Simulation summary

Compound	Symmetry	System	lab value	Theory	Result
InBN₂	#146	-	-	PBE+D3(BJ)	a-axis length 5.127 angstrom; c-axis length 19.64 angstrom; density 5.137 g/cm³; nearest-neighbor distance averaged over all atoms 1.635 angstrom
GeZrO₄	#65	[010] axis strained uniaxially by +1%	-	PET-MAD-S 1.6 (machine-learned potential)	elastic strain energy 1.620 meV atom⁻¹; stress along the uniaxial loading direction (positive for tension) 4.551 GPa
Bi₂Te₃ (bismuth telluride)	#166	+1.5% isotropic strain within the (0001) plane	unstrained Bi2Te3 (R-3m): smallest direct gap 0.18 eV	GW (G0W0 from PBEsol)	computed direct band gap 0.369 eV
Ta₂O₅ (tantalum pentoxide)	#65	uniaxially strained by +3% along [100], zero transverse strain	-	PET-OMAD-S (machine-learned potential)	elastic strain energy 12.91 meV atom⁻¹; stress along the uniaxial loading direction (positive for tension) 9.735 GPa